{"compound": "cyclo[CCCH(O)CHCHCH](ads) on Ru(10-11)", "method": "rev-vdW-DF2", "net adsorbate charge (Bader partitioning of the electron density) [e]": -1.24, "adsorption-induced work function change at a coverage of one adsorbate per 0.93 nm² [eV]": -0.63, "highest unscaled harmonic adsorbate frequency ω_max [1/cm]": 3075}